[r2SCAN] Zr5Ti2N7 (space group I4/mmm), Ta substitutional on Zr (site 2 of 3), 20% Ta: density of states within about 0.4 eV of the Fermi level = 0.407 states/eV per atom
[SCAN+rVV10] Mg4Zr5 (space group I4/mmm): density of states within about 0.4 eV of the Fermi level = 0.998 states/eV per atom
[r²SCAN+SOC] TlCdSb (space group Pnma): density of states within about 0.4 eV of the Fermi level = 0.119 states/eV per atom
[r²SCAN+SOC] Sr2Rh4CuSb3 (space group P-4m2): density of states within about 0.4 eV of the Fermi level = 0.623 states/eV per atom
[HSE06] Hf3AlN (space group Cmcm): density of states within about 0.4 eV of the Fermi level = 0.381 states/eV per atom
[r²SCAN-L] CoNiSnSb (space group Pmma): density of states within about 0.4 eV of the Fermi level = 0.649 states/eV per atom
[HSE06] LaRhCoAs2 (space group P4/nmm): density of states within about 0.4 eV of the Fermi level = 0.299 states/eV per atom
[PBEsol] Hf2Mn3Ge (space group P6_3/mmc): density of states within about 0.4 eV of the Fermi level = 1.084 states/eV per atom, spin polarisation near the Fermi level = 27.78 %, largest spin moment on one atom = 0.411 μB
[PBEsol] BaAg2Ge2 (space group I4/mmm), Ga substitutional on Ge, 10% Ga: density of states within about 0.4 eV of the Fermi level = 0.384 states/eV per atom
[PBEsol] Zr2CoNiSb2 (space group Fdd2): density of states within about 0.4 eV of the Fermi level = 0.478 states/eV per atom
[optB88-vdW] Ta3Nb2C2N3 (space group P3m1): density of states within about 0.4 eV of the Fermi level = 0.453 states/eV per atom
[PBEsol] Co2Al5 (space group P6_3/mmc), Sb substitutional on Al (next to 6 Al and 6 Co), 1 in 20 (remark: doubtful: the average over energy may be far from the value at the Fermi level itself, and can even change the other way): density of states within about 0.4 eV of the Fermi level = 0.326 states/eV per atom
[r2SCAN] SrAu3Zn2 (space group P6/mmm), Al substitutional on Zn, 1 in 12: density of states within about 0.4 eV of the Fermi level = 0.372 states/eV per atom
[r2SCAN] NiB (space group Cmcm): density of states within about 0.4 eV of the Fermi level = 0.293 states/eV per atom
[optPBE-vdW] La2Pt3Zn2 (space group P2_1/m): density of states within about 0.4 eV of the Fermi level = 0.518 states/eV per atom
[PBEsol] TiMnFe4 (space group F-43m), neutral vacancy on the Ti sublattice, 24-atom cell (remark: doubtful): density of states within about 0.4 eV of the Fermi level = 1.180 states/eV per atom, spin polarisation near the Fermi level = 20.08 %, net spin moment of the cell = 37.44 μB, largest spin moment on one atom = 3.206 μB